Simulation summary

We ran r²SCAN on an O vacancy near the interface of amorphous ZrO2 on amorphous Al2O3 (0.9 Å into the amorphous Al2O3 from interface 1, total charge 0, reaction: the O vacancy + H2 → 2 H on its cations) (remark: one path at one site in one model; only H's modes are counted; not checked against measurements) and found that its zero-point correction to the forward barrier (with hydrogen) is -0.043 eV, its zero-point correction to the forward barrier (with deuterium) is -0.030 eV, its zero-point correction to the reverse barrier (with hydrogen) is -0.019 eV, its zero-point correction to the reverse barrier (with deuterium) is -0.014 eV, its zero-point correction to the reaction energy (with hydrogen) is -0.023 eV and its zero-point correction to the reaction energy (with deuterium) is -0.017 eV.
We ran rev-vdW-DF2 on the reaction MoCl4* → MoCl3* + Cl* on Mo(110) precovered with 3.6 C2H5 per nm² (1.12 nm² cell) (remark: further bonds break past the saddle) and found that its zero-point correction to the forward barrier is -0.03 eV.
When a germanium dangling bond back-bonded to three germanium atoms near the interface of Al2O3 with Ge(001) (0.7 Å into the Ge from interface 1, the upper (001) face of Ge against Al2O3, total charge 0, reaction: Ge-H → H in one of that atom's back bonds) is calculated with r²SCAN (remark: one path at one site in one model; a route with other bond changes is lower; only H's modes are counted; not checked against measurements), the zero-point correction to the forward barrier (with hydrogen) is -0.030 eV, the zero-point correction to the forward barrier (with deuterium) is -0.021 eV, the zero-point correction to the reverse barrier (with hydrogen) is -0.019 eV, the zero-point correction to the reverse barrier (with deuterium) is -0.013 eV, the zero-point correction to the reaction energy (with hydrogen) is -0.011 eV and the zero-point correction to the reaction energy (with deuterium) is -0.008 eV.
We ran r²SCAN on a near-interface Ga dangling bond with three N back-bonds at SiO2/GaN(1-100) (0.7 Å into the GaN from interface 2, total charge 0, reaction: Ga• + HF → Ga-F + H) (remark: one path at one site in one model; an end point may not be fully relaxed; more than one step, with one saddle converged; only H's modes are counted; not checked against measurements) and found that its zero-point correction to the forward barrier (with hydrogen) is -0.260 eV, its zero-point correction to the forward barrier (with deuterium) is -0.184 eV, its zero-point correction to the reverse barrier (with hydrogen) is -0.025 eV, its zero-point correction to the reverse barrier (with deuterium) is -0.017 eV, its zero-point correction to the reaction energy (with hydrogen) is -0.236 eV and its zero-point correction to the reaction energy (with deuterium) is -0.167 eV.
When a normal Hf–O bond near the HfO2/Ge interface on the (001) face (1.8 Å into the amorphous HfO2 from interface 1, the upper (001) face of Ge against HfO2, total charge 0, reaction: Hf-O + H2 → Hf-H + H-O) is calculated with r²SCAN (remark: one path at one site in one model; an end point may not be fully relaxed; more than one step, with one saddle converged; only H's modes are counted; not checked against measurements), the zero-point correction to the forward barrier (with hydrogen) is 0.017 eV, the zero-point correction to the forward barrier (with deuterium) is 0.012 eV, the zero-point correction to the reverse barrier (with hydrogen) is -0.058 eV, the zero-point correction to the reverse barrier (with deuterium) is -0.041 eV, the zero-point correction to the reaction energy (with hydrogen) is 0.074 eV and the zero-point correction to the reaction energy (with deuterium) is 0.053 eV.
When near-interface Si dangling bond (back bonds: 2 Si, 1 O) in HfSiO4 on Si(001) (0.7 Å into the Si from interface 1, the upper (001) face of Si against HfSiO4, total charge -1, reaction: Si-H → H in one of that atom's back bonds) is calculated with r²SCAN (remark: one path at one site in one model; the end is hardly a minimum; a carrier stays in the bands, so the reacting atoms have another charge; only H's modes are counted, with one too many at the saddle; the same calculation in HSE06 missed its lab check), the zero-point correction to the forward barrier (with hydrogen) is -0.036 eV, the zero-point correction to the forward barrier (with deuterium) is -0.025 eV, the zero-point correction to the reverse barrier (with hydrogen) is -0.008 eV, the zero-point correction to the reverse barrier (with deuterium) is -0.005 eV, the zero-point correction to the reaction energy (with hydrogen) is -0.028 eV and the zero-point correction to the reaction energy (with deuterium) is -0.020 eV.
When the •Ga≡N3 defect near the interface of SiO2 on polar-face Al0.25Ga0.75N (0.6 Å into the Al0.25Ga0.75N from interface 1, the metal face, (0001), of Al0.25Ga0.75N against SiO2, total charge 0, reaction: among the atoms of Ga-H + H2O, a step that breaks Ga-H and O-H and forms Ga-O and H-H) is calculated with r²SCAN (remark: one path at one site in one model; a more direct path may be much lower; only H's modes are counted, with one too many at the saddle; not checked against measurements), the zero-point correction to the forward barrier (with hydrogen) is -0.063 eV, the zero-point correction to the forward barrier (with deuterium) is -0.044 eV, the zero-point correction to the reverse barrier (with hydrogen) is 0.008 eV, the zero-point correction to the reverse barrier (with deuterium) is 0.006 eV, the zero-point correction to the reaction energy (with hydrogen) is -0.071 eV and the zero-point correction to the reaction energy (with deuterium) is -0.050 eV.
We ran r²SCAN on an N vacancy near the interface of Si3N4 on the polar faces of Al0.25Ga0.75N (5.9 Å into the Al0.25Ga0.75N from interface 2, the N face, (000-1), of Al0.25Ga0.75N against Si3N4, total charge +1, reaction: the N vacancy + H2 → 2 H on its cations) (remark: one path at one site in one model; the start is hardly a minimum; only H's modes are counted, with one too many at the saddle; not checked against measurements) and found that its zero-point correction to the forward barrier (with hydrogen) is -0.015 eV, its zero-point correction to the forward barrier (with deuterium) is -0.011 eV, its zero-point correction to the reverse barrier (with hydrogen) is 0.035 eV, its zero-point correction to the reverse barrier (with deuterium) is 0.025 eV, its zero-point correction to the reaction energy (with hydrogen) is -0.050 eV and its zero-point correction to the reaction energy (with deuterium) is -0.036 eV.
When an O-vacancy defect near the Hf0.5Zr0.5O2(100) (orthorhombic)/SiO2 (amorphous) interface (1.8 Å into the orthorhombic Hf0.5Zr0.5O2 from interface 1, total charge +2, reaction: H in the O vacancy + H on a nearby anion → the vacancy + H2) is calculated with r²SCAN (remark: one path at one site in one model; may include a change elsewhere in the stack; the reactants have a lower arrangement; only H's modes are counted; not checked against measurements), the zero-point correction to the forward barrier (with hydrogen) is -0.109 eV, the zero-point correction to the forward barrier (with deuterium) is -0.077 eV, the zero-point correction to the reverse barrier (with hydrogen) is 0.024 eV, the zero-point correction to the reverse barrier (with deuterium) is 0.017 eV, the zero-point correction to the reaction energy (with hydrogen) is -0.133 eV and the zero-point correction to the reaction energy (with deuterium) is -0.094 eV.
We ran r²SCAN on the Si dangling bond with one O and two C back-bonds close to the interface between a SiO2 overlayer and 3C-SiC(001) (0.8 Å into the 3C-SiC from interface 1, total charge 0, reaction: Si• + HF → Si-F + H) (remark: one path at one site in one model; the released atom ends up bonded, not free; only H's modes are counted, with one too many at the saddle; not checked against measurements) and found that its zero-point correction to the forward barrier (with hydrogen) is -0.080 eV, its zero-point correction to the forward barrier (with deuterium) is -0.057 eV, its zero-point correction to the reverse barrier (with hydrogen) is -0.082 eV, its zero-point correction to the reverse barrier (with deuterium) is -0.058 eV, its zero-point correction to the reaction energy (with hydrogen) is 0.002 eV and its zero-point correction to the reaction energy (with deuterium) is 0.001 eV.
When a Ge dangling bond (backed by two O and one Ge) near the interface of GeO2 on Ge(001) (model 2) (1.1 Å into the amorphous GeO2 from interface 1, total charge 0, reaction: Ge-H + HF → Ge-F + H2) is calculated with r²SCAN (remark: one path at one site in one model; only H's modes are counted; not checked against measurements), the zero-point correction to the forward barrier (with hydrogen) is -0.133 eV, the zero-point correction to the forward barrier (with deuterium) is -0.094 eV, the zero-point correction to the reverse barrier (with hydrogen) is -0.053 eV, the zero-point correction to the reverse barrier (with deuterium) is -0.037 eV, the zero-point correction to the reaction energy (with hydrogen) is -0.080 eV and the zero-point correction to the reaction energy (with deuterium) is -0.057 eV.
When Ta(CH3)2(NH)Cl2* dissociation to Ta(CH3)2NCl2* + H* over ε-TaN(10-11) with N termination is calculated with rev-vdW-DF2 (remark: the barrier may be far too high, as the path may not begin at the reactant's lowest pose), the zero-point correction to the forward barrier is -0.22 eV.
When a Ge DB (Ge_2Si back-bonded) near SiO2/relaxed Si0.25Ge0.75(001) (0.5 Å into the Si0.25Ge0.75 from interface 2, total charge +1, reaction: Ge-H → bare Ge + H in a nearby bond) is calculated with r²SCAN (remark: one path at one site in one model; more than one step, with one saddle converged; a carrier stays in the bands, so the reacting atoms have another charge; only H's modes are counted; the same calculation in HSE06 missed its lab check), the zero-point correction to the forward barrier (with hydrogen) is -0.062 eV, the zero-point correction to the forward barrier (with deuterium) is -0.044 eV, the zero-point correction to the reverse barrier (with hydrogen) is -0.049 eV, the zero-point correction to the reverse barrier (with deuterium) is -0.034 eV, the zero-point correction to the reaction energy (with hydrogen) is -0.013 eV and the zero-point correction to the reaction energy (with deuterium) is -0.009 eV.
We ran rev-vdW-DF2 on the reaction Ru(acac)3* → Ru(CH3C(O)CHC(CH2)O)(acac)2* + H* on Ru(0001) precovered with 5.7 NH per nm² (1.59 nm² cell, acac: acetylacetonate) and found that its zero-point correction to the forward barrier is -0.12 eV.
We ran r²SCAN on a Si-centred dangling bond with mixed Si₂Ge back-bonding near SiO2 on Si-strained Si0.5Ge0.5(001) (0.8 Å into the Si0.5Ge0.5 from interface 2, total charge 0, reaction: Si-H + H2O → Si-OH + H2) (remark: one path at one site in one model; only H's modes are counted; not checked against measurements) and found that its zero-point correction to the forward barrier (with hydrogen) is -0.141 eV, its zero-point correction to the forward barrier (with deuterium) is -0.100 eV, its zero-point correction to the reverse barrier (with hydrogen) is -0.029 eV, its zero-point correction to the reverse barrier (with deuterium) is -0.020 eV, its zero-point correction to the reaction energy (with hydrogen) is -0.112 eV and its zero-point correction to the reaction energy (with deuterium) is -0.079 eV.
We ran r²SCAN on a regular O atom near the interface of Al2O3 on cation-terminated In0.5Ga0.5As(001) (0.6 Å into the amorphous Al2O3 from interface 1, the upper cation-terminated (001) face of In0.5Ga0.5As against Al2O3, total charge +1, reaction: H in a bond of the channel → H on the interface's O) (remark: one path at one site in one model; the bonds that change differ from those named; only H's modes are counted, with one too many at the saddle; not checked against measurements) and found that its zero-point correction to the forward barrier (with hydrogen) is -0.001 eV, its zero-point correction to the forward barrier (with deuterium) is -0.001 eV, its zero-point correction to the reverse barrier (with hydrogen) is -0.108 eV, its zero-point correction to the reverse barrier (with deuterium) is -0.076 eV, its zero-point correction to the reaction energy (with hydrogen) is 0.107 eV and its zero-point correction to the reaction energy (with deuterium) is 0.075 eV.